Calculated properties

InGaP2(112) [zincblende (110)] grown on ZnGeAs2(110), fit 2 by r2SCAN+rVV10 => work of separation (WoS) 1.74 J m⁻², closest atomic contact across the interface 2.32 angstrom, interface dipole Δ -0.07 eV
CdSnAs2(110)/ZnSnAs2(110) stack by r2SCAN+rVV10 (remark: not checked against measurements) => ΔEv (CdSnAs2 relative to ZnSnAs2) -0.09 eV, ΔEc (CdSnAs2 relative to ZnSnAs2) -0.37 eV
ZrSi on top of AlP(110) by r2SCAN with HSE06 band edges (remark: this method failed a lab check: a barrier's change between two contacts on one III–V crystal; this method failed a lab check: a barrier's change between two nitrides or other such compounds on Si or Ge) => barrier height ΦBn 0.86 eV, barrier height ΦBp 1.40 eV
ErSb on diamond(001) by r2SCAN => γ_int 4.68 J m⁻²
Al0.4375Ga0.5625N/GaN on Al0.4375Ga0.5625N(0001) by HSE06 + spin-orbit coupling => ΔEc (GaN relative to Al0.4375Ga0.5625N) -0.500 eV, calculated energy gap of Al0.4375Ga0.5625N 4.179 eV, calculated energy gap of GaN 3.282 eV
ZnSiAs2(110)/ZnGeP2(110) stack by HSE06 (remark: not checked against measurements) => ΔEv (ZnSiAs2 relative to ZnGeP2) 0.26 eV, ΔEc (ZnSiAs2 relative to ZnGeP2) 0.08 eV
MgAg(110) grown on Cu2HgGeS4(001) by r2SCAN+rVV10 (remark: this method failed a lab check: work of separation) => work of interfacial separation 0.86 J m⁻²
P-6m2 TaN(10-10) on I4/m Ta4N5(100) by r2SCAN+rVV10 => work of interfacial separation 1.93 J m⁻², minimum distance across the interface d_min 2.06 angstrom, contact potential difference 1.81 eV